Simulation summary

With MACE-MPA-0 (machine-learned potential), we obtain for CdSc4Ir2 (#166) a G_Hill of 30.17 GPa, a Young's modulus (Voigt–Reuss–Hill average) of 82.28 GPa, a C11 of 142.5 GPa, a C12 of 93.01 GPa, a C13 of 76.18 GPa and a C33 of 132.7 GPa.

Calculations on RuAl2 (Cmcm) with PET-OMat-S (machine-learned potential) yield a G_Hill of 86.08 GPa, a Young's modulus (Voigt–Reuss–Hill average) of 219.2 GPa, a relative total energy (Fddd phase taken as zero) of 37.30 meV atom⁻¹, a VRH Poisson's ratio of 0.274, a polycrystalline P-wave velocity of 6.718 km/s and a shear sound speed (polycrystalline) of 3.751 km/s.

With PET-OMat-S (machine-learned potential), we obtain for PdNi2InSb (P3m1) a G_Hill of 41.87 GPa, a Young's modulus (Voigt–Reuss–Hill average) of 112.4 GPa, a C11 of 180.7 GPa, a C12 of 116.6 GPa, a C13 of 73.23 GPa and a C33 of 187.9 GPa.

Calculations on LiHfCoGe (#216) with MACE-MPA-0 (machine-learned potential) yield a G_Hill of 87.23 GPa, a Young's modulus (Voigt–Reuss–Hill average) of 221.5 GPa, a C11 of 234.3 GPa, a C12 of 123.1 GPa, a C44 of 118.0 GPa and a VRH Poisson's ratio of 0.270.

With PET-OMAD-S (machine-learned potential), we obtain for Mo3GaC2 (#194) a G_Hill of 89.52 GPa, a Young's modulus (Voigt–Reuss–Hill average) of 235.5 GPa, a C11 of 309.3 GPa, a C12 of 146.6 GPa, a C13 of 179.7 GPa and a C33 of 282.7 GPa.

Calculations on BaSrSi4 (P2/m) with SevenNet-0 (machine-learned potential) yield a G_Hill of 12.67 GPa, a Young's modulus (Voigt–Reuss–Hill average) of 35.06 GPa, a VRH Poisson's ratio of 0.384, a polycrystalline P-wave velocity of 4.205 km/s, a shear sound speed (polycrystalline) of 1.827 km/s and a θ_D from elastic constants of 211.3 K.

With MACE-MPA-0 (machine-learned potential), we obtain for FePt5 (P4/mmm) a G_Hill of 69.56 GPa, a Young's modulus (Voigt–Reuss–Hill average) of 190.8 GPa, a C11 of 380.9 GPa, a C12 of 149.0 GPa, a C13 of 210.8 GPa and a C33 of 324.4 GPa.

With PET-OMat-S (machine-learned potential), we obtain for GeSi4C5 (#8) a G_Hill of 173.0 GPa, a Young's modulus (Voigt–Reuss–Hill average) of 401.8 GPa, a VRH Poisson's ratio of 0.161, an empirically estimated Vickers hardness of 26.12 GPa, a polycrystalline P-wave velocity of 10.66 km/s and a shear sound speed (polycrystalline) of 6.776 km/s.